| crystal | system | theory | remark | log10 of the equilibrium fractional coverage by the intact molecule, ignoring reactions (250 °C) |
|---|---|---|---|---|
| amorphous Al2O3 surface with an OH density of 7.2 nm⁻² | tetrakis(dimethylamido)hafnium adsorbed on a full inhibitor layer of aniline (bound by aniline + OH* → C6H6N* + H2O; 4.5 per nm²), cell footprint 1.11 nm², gas pressure set to 10 Pa | transition-state theory on r2SCAN+rVV10 | not checked against measurements; one patch of a glass that a learned potential made; the slab has a lower form; with estimated vibrations | -9.2 |
| pristine W(110) | tetrakis(ethylmethylamido)hafnium adsorbed on a full inhibitor layer of pyridine (bound by pyridine → C5H4N* + ½ H2; 4.7 per nm²), less one molecule per cell,, cell footprint 1.48 nm², gas pressure set to 10 Pa | transition-state theory on optB88-vdW//r2SCAN+rVV10 | not checked against measurements; with estimated vibrations | -6.4 |